Computed values

crystal	case	functional	remark	result
bare W(110)	reaction Si2Cl6 → Si2Cl3* + Cl* + Cl* + Cl* (in which further bonds part too), 1.13 nm² cell, gas at 10 Pa	transition-state theory on optB88-vdW//r2SCAN+rVV10	r2SCAN+rVV10 missed its lab check on sticking probabilities; a lower, reacted state exists	Arrhenius Ea of the reaction from the adsorbed state at 250 °C 0.11 eV; log10(k/s⁻¹) from the adsorbed state at 250 °C 11.2; decadic logarithm of the reaction probability per incident molecule at 250 °C -0.4
bare Cu(100)	reaction HfCl4 → HfCl3* + Cl* at a full inhibitor layer of (dimethylamino)trimethylsilane (bound by SiMe3(NMe2) → SiC5H14N* + ½ H2; 2.0 per nm²), 1.01 nm² cell, gas at 10 Pa	transition-state theory on r2SCAN+rVV10	not checked against measurements; from a constrained structure, not a true saddle; the inhibitors move aside, over an unknown barrier; the top may be a constrained point on the way into the layer; with estimated vibrations	Arrhenius Ea of the reaction from the adsorbed state at 250 °C 0.99 eV; log10 of the attempt frequency for reaction from the adsorbed state in s⁻¹ at 250 °C 13.5; log10(k/s⁻¹) from the adsorbed state at 250 °C 3.9; log10 of the rate constant of the reverse reaction in s⁻¹ at 250 °C 3.7; log₁₀ of the forward reaction rate per surface site (s⁻¹) at 250 °C, back reaction ignored 1.2
bare TiN(100) surface	reaction [C4H9S]* + Zr(NMe2)4 → NMe2* + [C4H9S]Zr(NMe2)3 (Zr(NMe2)4 = tetrakis(dimethylamido)zirconium) at a full inhibitor layer of butanethiol (bound by BuSH → C4H9S* + ½ H2; 5.6 per nm²), less one molecule per cell,, 1.78 nm² cell, gas at 10 Pa	transition-state theory on optB88-vdW//r2SCAN+rVV10	not checked against measurements; a higher saddle may lie on the way; from a constrained structure, not a true saddle; its electronic state is in doubt; the reference layer relaxed to a lower form; with estimated vibrations	Arrhenius Ea of the reaction from the adsorbed state at 250 °C 3.29 eV; log10(k/s⁻¹) from the adsorbed state at 250 °C -24.2
a-SiO2 with an OH site density of 4.1 sites/nm²	reaction O-H* + Hf(NMe2)4 → O-Hf(NMe2)3* + HNMe2 (Hf(NMe2)4 = tetrakis(dimethylamido)hafnium) at a full inhibitor layer of methanesulfonic acid (bound by MeSO3H + OH* → CH3SO3* + H2O; 3.4 per nm²), less one molecule per cell,, 1.45 nm² cell, gas at 10 Pa	transition-state theory on HSE06-D3(BJ)//r2SCAN+rVV10	not checked against measurements; an unconfirmed saddle; one patch of a glass that a learned potential made; the slab has a lower form; with estimated vibrations	Arrhenius Ea of the reaction from the adsorbed state at 250 °C 0.12 eV; log10(k/s⁻¹) from the adsorbed state at 250 °C 12.0; log10 of the rate constant of the reverse reaction in s⁻¹ at 250 °C 10.3; decadic logarithm of the reaction probability per incident molecule at 250 °C -4.1
hydroxylated monoclinic ZrO2(-111), with 4.5 bridging OH per nm²	reaction O-H* + Hf(NMe2)4 → O-Hf(NMe2)3* + HNMe2 (Hf(NMe2)4 = tetrakis(dimethylamido)hafnium) at a full inhibitor layer of (dimethylamino)trimethylsilane (bound by SiMe3(NMe2) + H* → SiC3H9* + C2H7N; 3.0 per nm²), less one molecule per cell,, 1.33 nm² cell, gas at 10 Pa	transition-state theory on rev-vdW-DF2//r2SCAN+rVV10	not checked against measurements; with estimated vibrations	Arrhenius Ea of the reaction from the adsorbed state at 250 °C 0.43 eV; log10(k/s⁻¹) from the adsorbed state at 250 °C 9.0; log10 of the rate constant of the reverse reaction in s⁻¹ at 250 °C 9.2; decadic logarithm of the reaction probability per incident molecule at 250 °C -10.2
a-HfO2 with an OH site density of 6.7 sites/nm²	reaction O-H* + MoCl5 → O-MoCl4* + HCl at a full inhibitor layer of acetic acid (bound by AcOH + OH* → C2H3O2* + H2O; 6.7 per nm²), less one molecule per cell,, 1.19 nm² cell, gas at 10 Pa	transition-state theory on HSE06-D3(BJ)//r2SCAN+rVV10	not checked against measurements; a surface atom is drawn up, over an unknown barrier; from a constrained structure, not a true saddle; one patch of a glass that a learned potential made; with estimated vibrations	Arrhenius Ea of the reaction from the adsorbed state at 400 °C 3.08 eV; log10(k/s⁻¹) from the adsorbed state at 400 °C -9.8; decadic logarithm of the reaction probability per incident molecule at 400 °C -18.0
Cl-capped silicon (100)-(2×1) surface, one Cl on each atom of the dimers	reaction Cl* + SiH3Me → H* + SiH2MeCl (SiH3Me = methylsilane), 1.18 nm² cell, gas at 10 Pa	transition-state theory on rev-vdW-DF2//r2SCAN+rVV10	this method missed its lab check on sticking probabilities	Arrhenius Ea of the reaction from the adsorbed state at 250 °C 1.38 eV; log10(k/s⁻¹) from the adsorbed state at 250 °C -2.5; log10 of the rate constant of the reverse reaction in s⁻¹ at 250 °C 0.3; decadic logarithm of the reaction probability per incident molecule at 250 °C -16.2
clean ruthenium (0001) surface	reaction Ru(EtCp)2 → C14H17Ru* + H* (by C-H scission; Ru(EtCp)2 = bis(ethylcyclopentadienyl)ruthenium) at a full inhibitor layer of 2,2,6,6-tetramethyl-3,5-heptanedione (enol) (bound by Hthd → C11H19O2* + ½ H2; 1.9 per nm²), 1.57 nm² cell, gas at 10 Pa	transition-state theory on r2SCAN+rVV10	not checked against measurements; an unconfirmed saddle; with estimated vibrations	Arrhenius Ea of the reaction from the adsorbed state at 250 °C 1.26 eV; log10 of the attempt frequency for reaction from the adsorbed state in s⁻¹ at 250 °C 12.8; log10(k/s⁻¹) from the adsorbed state at 250 °C 0.7; log10 of the rate constant of the reverse reaction in s⁻¹ at 250 °C 12.7; decadic logarithm of the reaction probability per incident molecule at 250 °C -12.6
a-Si3N4 surface bearing 4.3 NH2 groups and 4.3 NH groups per nm²	reaction Ge2H6 → Ge2H5* + H* (with the H going to the surface's N, opening one of the surface's Si-N bonds), 1.16 nm² cell, gas at 10 Pa	transition-state theory on ωB97M-V//r2SCAN+rVV10	r2SCAN+rVV10 missed its lab check on sticking probabilities; its edge-sharing tetrahedra may be unusually reactive; one patch of a glass that a learned potential made; the slab has a lower form; with estimated vibrations	Arrhenius Ea of the reaction from the adsorbed state at 250 °C 1.01 eV; log10(k/s⁻¹) from the adsorbed state at 250 °C 3.1; log10 of the rate constant of the reverse reaction in s⁻¹ at 250 °C 8.3; log₁₀ of the forward reaction rate per surface site (s⁻¹) at 250 °C, back reaction ignored -4.2
Cu2O(100) surface bearing 5.6 bridging OH groups per nm², representing the native oxide of copper	reaction Mo(CO)6 → Mo(CO)5* + CO, 1.43 nm² cell, gas at 10 Pa	transition-state theory on HSE06-D3(BJ)//r2SCAN+rVV10	r2SCAN+rVV10 missed its lab check on sticking probabilities	Arrhenius Ea of the reaction from the adsorbed state at 250 °C 1.20 eV; log10(k/s⁻¹) from the adsorbed state at 250 °C 0.5; log10 of the rate constant of the reverse reaction in s⁻¹ at 250 °C 8.6; decadic logarithm of the reaction probability per incident molecule at 250 °C -10.9
clean cobalt (0001) surface	reaction Ru(EtCp)2 → C14H17Ru* + H* (by C-H scission; Ru(EtCp)2 = bis(ethylcyclopentadienyl)ruthenium) at a full inhibitor layer of butanethiol (bound by BuSH → C4H9S* + ½ H2; 6.1 per nm²), 1.47 nm² cell, gas at 10 Pa	transition-state theory on optB88-vdW//r2SCAN+rVV10	not checked against measurements; a surface atom is drawn up, over an unknown barrier; from a constrained structure, not a true saddle; with estimated vibrations	Arrhenius Ea of the reaction from the adsorbed state at 250 °C 4.87 eV; log10(k/s⁻¹) from the adsorbed state at 250 °C -33.9; decadic logarithm of the reaction probability per incident molecule at 250 °C -46.6
a-Ta2O5 with an OH site density of 4.7 sites/nm²	reaction C5H13O3Si* + H2 → C5H14O3Si + H* at a full inhibitor layer of trimethoxy(propyl)silane (bound by Si(nPr)(OMe)3 + H* → SiC5H13O2* + CH4O; 1.6 per nm²), 1.27 nm² cell, gas at 10 Pa	transition-state theory on r2SCAN+rVV10	this method missed its lab check on layers' densities and losses; one patch of a glass that a learned potential made; the slab has a lower form; with estimated vibrations	Arrhenius Ea of the reaction from the adsorbed state at 250 °C 1.83 eV; log10 of the attempt frequency for reaction from the adsorbed state in s⁻¹ at 250 °C 11.8; log10(k/s⁻¹) from the adsorbed state at 250 °C -5.8; kB T² d ln k_des/dT for the gaseous product at 250 °C 1.15 eV; log10 of the prefactor of desorption of the gaseous product in s⁻¹ at 250 °C 20.6; log10 of the desorption rate constant of the gaseous product in s⁻¹ at 250 °C 9.6